Computed values

trigonal HfVCrN3 (No. 156) / DFT (PBEsol) / E_form -1.14 eV atom⁻¹
orthorhombic Sn4CoLa (No. 63) / DFT (r2SCAN) / E_form -0.32 eV atom⁻¹
hexagonal Sn2CoLa6 (No. 189), biaxial ε∥ = +1.5%, (0001) plane / DFT (r2SCAN) / (0001) out-of-plane strain -1.412 %
Cu3CdSn2O6 (P4mm) / rev-vdW-DF2 / E_form -0.88 eV atom⁻¹
trigonal TaZrTiSe6 (No. 156), biaxial ε∥ = +1.5%, (0001) plane / DFT (LDA) / density of states within about 0.2 eV of the Fermi energy 0.446 states/eV per atom
orthorhombic Al4As3Sb (No. 24) / hybrid DFT (HSE06) / computed E_gap 1.92 eV
Cr2C (Pnnm) / DFT (r2SCAN) / length of lattice vector a 4.275 Å / cell length b 4.812 Å / c-axis length 2.821 Å / theoretical density 6.639 g/cm^3 / average nearest-neighbor distance ⟨dNN⟩ 1.942 Å
monoclinic SnZn2Cu4GeSe8 (No. 5), at 1.5 GPa / PET-OMAD-S (machine-learned potential) / mean atomic volume 21.5 Å³ per atom